Simulation summary

Compound	Space group	System	Method	Remark	Result
Si vacancy containing 2 H atoms close to the interface between Si4O5N2 and the underlying Si(001)	-	distance from interface 1 into the Si: 1.0 Å	HISS	one site in one model; not checked against measurements	total detachment energy of 2 H to free atoms at unchanged charge state +1 5.83 eV
wurtzite AlN	P63mc	Ge on Al's site next to S on N's site, charge +1, spin 1/2, about Cs symmetry, nucleus: Al with 4 N at 1.88 to 1.90 Å, 4.92 Å from the atom with the most spin, mean of 2 alike	DFT-HSE06	this charge is never the stable one	²⁷Al CQ 1.75 MHz; quadrupole asymmetry parameter 0.14; spin density integrated over the atom's Voronoi cell 0.005 electrons; l = 0 projected spin population in the atom's PAW sphere 0.002 electrons; p-orbital spin population in the atom's PAW sphere 0.002 electrons
amorphous In-Ga-Zn oxide (In:Ga:Zn = 1:4:1)	-	O atom (bonded to 3 Ga; 3.05 Å from the defect) at an O vacancy (charge +2; the missing O was bonded to 3 Ga; nearest metals Ga at 1.6 Å, Ga at 2.3 Å, Ga at 3.0 Å, Ga at 3.2 Å and Ga at 3.3 Å)	DFT-r2SCAN	not checked against measurements; a learned potential made the glass; includes a lasting rearrangement of the glass; without the cell's charged background, about 0.2 eV higher per unit of positive charge; with the core hole its sign may differ	initial-state contribution to the O 1s binding energy shift from the average over O atoms in the defect-free film -0.13 eV; ΔEB(O 1s, initial state) with respect to the same site in the defect-free cell -0.07 eV
monoclinic zirconium dioxide	-	O_i-O_i, defect charge +1, O site with CN = 3, C1 point symmetry	RPBE at r²SCAN's lattice	-	shortest O–O bond length at the defect 1.412 angstrom; bond length O–O, 2nd shortest at the defect 1.487 angstrom
a single Mg adatom on Al(111)	-	-	transition-state theory on RPBE with r²SCAN+rVV10's prefactor	the same calculation in r2SCAN+rVV10 missed its lab check on barriers; only a scale, as the barrier is under 3 kT	surface-diffusion hop rate per path, lowest-barrier direction, 25 °C 7e+11 s⁻¹; surface-diffusion hop rate per path, lowest-barrier direction, 100 °C 8.6e+11 s⁻¹; surface-diffusion hop rate per path, lowest-barrier direction, 250 °C 1.1e+12 s⁻¹; surface-diffusion hop rate per path, lowest-barrier direction, 400 °C 1.2e+12 s⁻¹
the reaction TiF3* → TiF2* + F* on Si/Ti-terminated Ti5Si3(0001)	-	-	RPBE//rev-vdW-DF2	the program warned about an electronic state	activation barrier relative to the adsorbed reactant 0.52 eV
a-InZnO (In:Zn = 2:1)	-	In atom (bonded to 5 O; 2.70 Å from the defect) at interstitial H (charge +1; as a hydroxyl; nearest metals In at 2.6 Å, In at 2.7 Å, In at 2.7 Å, Zn at 2.8 Å and In at 2.9 Å)	DFT-r2SCAN	such values missed their lab check, which had only other elements; a learned potential made the glass; includes a lasting rearrangement of the glass	¹¹⁵In NQCC (C_Q) -176 MHz; η (EFG) 0.87
Zr(NEtMe)4 adsorbed on hydroxylated bixbyite In2O3(111), with 3.4 bridging OH per nm²	-	intact molecule, surface coverage 0.56 nm^-2	r²SCAN+rVV10	at best metastable, as a reacted form is lower in r2SCAN+rVV10; a bond of the surface opens	Q_Bader(adsorbate), net 0.12 e; vacuum level shift ΔE_vac due to adsorption -0.13 eV
the product complex of the gas-phase ligand exchange Al(CH3)2Cl + BBr3 → Al(CH3)BrCl + BBr2CH3	-	singlet	r²SCAN-D4//ωB97X-D3(BJ)	not checked against measurements	enthalpy change from the free reactants at 298 K -148.9 kJ/mol
S-site-doped 2H-MoS2 (P63/mmc) with an atomic ratio Cl/(S + Cl) of 1% (3.7×10²⁰ cm⁻³)	-	bulk vdW solid, neutral dopant array, undoped-host lattice parameters from r2SCAN+rVV10, site point group m, SOC off	r²SCAN on r²SCAN+rVV10 geometries	not checked against measurements; another form is close in energy, and other methods may prefer it; one dopant per cell can't show mixed charge states	free carriers per dopant in the host bands 0.00
Al-terminated NiAl(100) with subsurface interstitial F	-	least strongly bound atom of the F adlayer (10.6 nm⁻², 7 per cell), lowest-energy site at a depth of 2.15 to 4.3 Å, other adatoms remaining on the surface	rev-vdW-DF2	this method missed its lab check on pure metals; reference state: metastable, as a structure with a displaced host atom lies lower	energy with respect to surface-adsorbed F 4.16 eV
Ga vacancy plus 3 H near the interface of Al2SiO5 on GaN(0001)	-	depth 3.5 Å in the GaN, Ga-polar (0001) face against Al2SiO5, interface 1	HISS	one site in one model; the defect moves or rebonds away from this site; includes a wider rearrangement of the stack; an unsure charge correction; its depth differs with its charge; not checked against measurements	total detachment energy of 3 H to free atoms at unchanged charge state +4 11.09 eV; total detachment energy of 3 H to free atoms at unchanged charge state +3 10.34 eV; total detachment energy of 3 H to free atoms at unchanged charge state +2 10.02 eV; binding energy of 3 H atoms with respect to free atoms, positive for bound, Fermi level at the GaN valence-band edge 14.16 eV
magnesium cluster (n = 6) on a bare InP(110) substrate	-	lowest total energy among the structures sampled, no cluster-surface reaction	HSE06+D3(BJ)//r²SCAN+rVV10	the same calculation in r2SCAN+rVV10 missed its lab check; a larger cell may hold a lower, longer shape; rests on an intact structure that is metastable against reacting with the surface; the flat form isn't level	energy to split into supported clusters of 4 and 2 atoms 1.36 eV
zinc blende AlN with In on 12.5% of the cation sites and Y on 12.5% of the cation sites	-	stress-free, one quasi-random Al36In6Y6N48 cell	r²SCAN+rVV10	-	effective coordination number around N 3.6; average bond distance of N to its bonded neighbors 1.939 angstrom
vapor-phase conversion of BBr3 and SiH2Cl2 into BHBr2 and SiHBrCl2 by exchange of ligands	-	-	transition-state theory with Eckart tunneling on r²SCAN-D4//ωB97X-D3(BJ)	not checked against measurements	log10 of the high-pressure-limit rate constant (cm³ molecule⁻¹ s⁻¹) at 100 °C -25.5; log10 of the high-pressure-limit rate constant (cm³ molecule⁻¹ s⁻¹) at 200 °C -23.3; log10 of the high-pressure-limit rate constant (cm³ molecule⁻¹ s⁻¹) at 300 °C -21.8; log10 of the high-pressure-limit rate constant (cm³ molecule⁻¹ s⁻¹) at 400 °C -20.8
conversion of adsorbed H2O2 to adsorbed OOH plus adsorbed hydrogen on Rh(111) covered beforehand by 1.3 hfac per nm²	-	1.57 nm² cell, hfac: hexafluoroacetylacetonate	rev-vdW-DF2	this method missed its lab check on clean surfaces' barriers; an adsorbed state may be short-lived; only an estimate, as no saddle converged; a reactant or product has no intact minimum	activation barrier relative to the adsorbed reactant 0.87 eV